Simulation summary

Crystal, Space group, Functional, Energy of formation [eV per atom], lab value
alpha-NbO(PO4), -, rev-vdW-DF2, -2.59, -
Fe2GeB2, Cmmm, DFT (r2SCAN), 0.08, -
MgTi2B6, C2/m, DFT (PBEsol), -0.76, -
Sc2Ge2O7, Fd-3m, DFT (r2SCAN), -2.77, -
quadruple perovskite BiMn7O12, C2/m, hybrid DFT (HSE06), -1.75, -
W3TeF16, P1, r2SCAN+rVV10, -2.69, -
SiC, P3, DFT (r2SCAN), -0.27, SiC (phase not stated): formation enthalpy = -67 kJ/mol (298 K)
Lu2Zr11C12, R-3m, DFT (r2SCAN), -0.94, -
Mo2O5, C2/m, r2SCAN+U, -1.93, -
Mn2FeOs2Ir, Pmma, DFT (r2SCAN), -0.14, -
KCo2ThN2, P4_2/mcm, DFT (r2SCAN), -0.43, -
Hg2ZnGeTe4, I-42m, r2SCAN+rVV10, -0.11, -